Formula & Theory & Result \\
\hline
C2/m TaTe2(20-1) on Pm-3m ScF3(110) & r²SCAN+rVV10 & minimum atom–atom distance between film and substrate 3.24 Å; interface dipole barrier -0.106 eV \\
PdCu3(100) deposited on SrH2(100) & r²SCAN+rVV10 & minimum atom–atom distance between film and substrate 1.67 Å; interface dipole barrier 1.64 eV \\
Al(111) deposited on Bi2Te2S(0001), coincidence cell 2 & r²SCAN+rVV10 & minimum atom–atom distance between film and substrate 3.00 Å; interface dipole barrier -0.168 eV \\
tetragonal YSi2(001) deposited on ZrGeTe4(010) & r²SCAN+rVV10 & minimum atom–atom distance between film and substrate 2.72 Å; interface dipole barrier -0.151 eV \\
Pd(111) deposited on CaZn2As2(0001) & r²SCAN+rVV10 & minimum atom–atom distance between film and substrate 2.42 Å; interface dipole barrier 1.10 eV \\
RuAl(100) deposited on InN(11-20) & r²SCAN+rVV10 & minimum atom–atom distance between film and substrate 1.92 Å; interface dipole barrier 0.231 eV \\
TiSi2(010) (Cmcm) deposited on LiF(100) & r²SCAN+rVV10 & minimum atom–atom distance between film and substrate 2.29 Å; interface dipole barrier 1.86 eV \\
Ni2Si(001) deposited on SrHBr(001) & r²SCAN+rVV10 & minimum atom–atom distance between film and substrate 2.40 Å; interface dipole barrier 0.776 eV \\
Co2MnSi(110) deposited on TiNb3O6(10-11) & r²SCAN+rVV10 & minimum atom–atom distance between film and substrate 1.97 Å; interface dipole barrier 0.447 eV \\
Cu(100) deposited on Mg3NF3(100), coincidence cell 2 & r²SCAN+rVV10 & minimum atom–atom distance between film and substrate 2.03 Å; interface dipole barrier 1.70 eV \\
P-31c Ti6O(0001) on P63/mmc MoS2(0001) & r²SCAN+rVV10 & minimum atom–atom distance between film and substrate 2.32 Å; interface dipole barrier -0.473 eV \\
In(101) deposited on hexagonal MoS2(0001) & r²SCAN+rVV10 & minimum atom–atom distance between film and substrate 3.01 Å; interface dipole barrier -0.754 eV \\
IrSi(010) deposited on CaCd2P2(10-11) & r²SCAN+rVV10 & minimum atom–atom distance between film and substrate 2.16 Å; interface dipole barrier 1.66 eV \\
Cr2AlC(0001) deposited on LaSeF(0001) & r²SCAN+rVV10 & minimum atom–atom distance between film and substrate 2.34 Å; interface dipole barrier -0.0179 eV \\
LaSe(100) deposited on LaOS(201) & r²SCAN+rVV10 & minimum atom–atom distance between film and substrate 2.26 Å; interface dipole barrier -0.209 eV \\
HgIn(01-12) deposited on Rb2S(111), coincidence cell 2 & r²SCAN+rVV10 & minimum atom–atom distance between film and substrate 2.64 Å; interface dipole barrier 2.59 eV \\
Fe3Al2Si4(001) deposited on Ca4Sb2O(001) & r²SCAN+rVV10 & minimum atom–atom distance between film and substrate 2.64 Å; interface dipole barrier 1.04 eV \\
Si2CN4(100) deposited on IrF3(10-14) & r²SCAN+rVV10 & minimum atom–atom distance between film and substrate 1.64 Å \\
BiGaO3(001) deposited on BaAu2P4(001) & r²SCAN+rVV10 & minimum atom–atom distance between film and substrate 1.60 Å \\
CrSb(10-10) deposited on WS2(0001) & r²SCAN+rVV10 & minimum atom–atom distance between film and substrate 3.23 Å; interface dipole barrier 0.0857 eV \\
ThN(100) deposited on LaCuOS(001) & r²SCAN+rVV10 & minimum atom–atom distance between film and substrate 1.99 Å; interface dipole barrier -1.02 eV \\
Ag2F(01-11) deposited on Zn2V2O7(110) & r²SCAN+rVV10 & minimum atom–atom distance between film and substrate 2.02 Å; interface dipole barrier -0.794 eV \\
Bi(0001) deposited on BaF2(111) & r²SCAN+rVV10 & minimum atom–atom distance between film and substrate 3.46 Å; interface dipole barrier 0.368 eV \\
TbZn(110) deposited on trigonal SiO2(10-10) & r²SCAN+rVV10 & minimum atom–atom distance between film and substrate 2.08 Å \\